Computed values

Compound	Symmetry	Case	Functional	Surface energy per unit area [J m-2]
GdScO2	R-3m	(01-12) surface	DFT (r2SCAN)	0.9
Sr2CdS3	Pnma	(100) surface	r²SCAN+rVV10	0.8
Cs2Zn3S4	Ibam	(112) surface	DFT (r2SCAN)	0.4
CeThO4	P-3m1	(0001) surface	r²SCAN+rVV10	0.7